Computed values

At the HSE06-D3(BJ) level, the band of the symmetric N-H stretch of NH2 bonded to Hf and Si (one mode per cell) at the reacting site after the step N-H* + HfCl4 → N-HfCl3* + HCl on (101) facet of SiO2 (α-cristobalite) terminated by NH2 at an areal density of 4.9 nm⁻² (1.6 nm² supercell) (remark: one of several forms of this termination; the product may have lower forms) shows a ⟨d⟩ of the stretching bonds of 1.021 Å.
According to DFT-HSE06, the Ti interstitial (Ti_i) in rhombohedral yttrium oxyfluoride (remark: a lower state may be missing; less sure for a partly filled d or f shell; the host's gap may be too narrow; this method missed its lab check) has a charge-state transition level (+/2+) referenced to the VBM of 5.13 eV, a charge-state transition level (+/2+) under the CBM of 1.50 eV, a charge-state transition level (0/+) referenced to the VBM of 5.45 eV and a charge-state transition level (0/+) under the CBM of 1.18 eV.
At the r2SCAN+rVV10 level, the reaction iPrOH → OiPr* + H* (by O-H scission; iPrOH = isopropanol) on clean (0001) facet of Ru (1.01 nm² surface unit cell) (remark: this method missed its lab check on barriers) shows an activation barrier from the adsorbed state of 0.75 eV and a saddle-point energy relative to the isolated reactants of -0.34 eV.
According to optB88-vdW on rev-vdW-DF2 geometries, an ordered monolayer of the thiol C10H5F17S (R-SH → RS* + ½ H2, R = 1H,1H,2H,2H-perfluorodecyl) on clean Ag(111) single-crystal surface (coverage 2.32 molecules nm⁻², 1 per surface cell) (remark: not checked against measurements; noisy by about 0.05 eV) has a substrate workfunction (WF) before SAM deposition of 4.78 eV.